| Crystal | Space group | Case | Theory | Remark | Result |
|---|---|---|---|---|---|
| Pd6CuZn2 | Fmmm | - | PET-OMAD-S (machine-learned potential) | without LO-TO splitting | highest Γ-point phonon frequency 221 cm⁻¹ |
| Hf3Ti2W | No. 65 | - | r²SCAN+SOC | - | density of states N(E) averaged over approximately EF ± 0.4 eV 1.359 states/eV per atom |
| YNi2Al2 | I4/mmm | neutral Al-on-Ni antisite (4-fold site), 30-atom cell | PBEsol | - | density of states N(E) averaged over approximately EF ± 0.4 eV 0.683 states/eV per atom |
| VNi2Al | Fm-3m | (110) surface, 8.1 Å film | PBEsol | - | surface energy γ 2.2 J/m2 |
| Sr2SnO4 | No. 138 | Se-for-O substitution (Se_O) (site 2 of 3), on 1 of 16 sublattice sites | r2SCAN | - | substitutional energy 5.2 eV |
| MgAu6Zn5 | No. 12 | neutral Zn-site vacancy (V_Zn) (site 3 of 3), 24-atom supercell, referenced to the pure elements | PBEsol | - | ΔEf 0.8 eV |
| La2NTe | No. 66 | - | HSE06 | - | density of states N(E) averaged over approximately EF ± 0.4 eV 0.429 states/eV per atom |
| ordered Hf0.75Ti0.25N | No. 123 | O-for-N substitution (O_N) (next to 2 Hf and 4 Ti), on 1 of 16 sublattice sites | r2SCAN | - | density of states N(E) averaged over approximately EF ± 0.4 eV 0.351 states/eV per atom |